Calculated properties

1. Nb$_3$V$_5$ (010) surface [Cmmm], 11.1 Å film: DFT-HSE06 average DOS within approximately ±0.2 eV of the Fermi level 1.051 states/eV per atom
2. RhAl$_3$ (11$\bar{2}$0) surface [P6$_3$/mmc], 6.4 Å film: r²SCAN+D3(BJ) average DOS within approximately ±0.2 eV of the Fermi level 0.325 states/eV per atom
3. SrLa$_5$Ag$_6$, (010)-oriented slab, about 8 Å thick ({110} on the underlying cubic axes), with Au for the outermost Ag: MS-PBEl average DOS within approximately ±0.2 eV of the Fermi level 0.919 states/eV per atom
4. TaNbC$_2$ [I4$_1$/amd]: DFT-r2SCAN average DOS within approximately ±0.2 eV of the Fermi level 0.331 states/eV per atom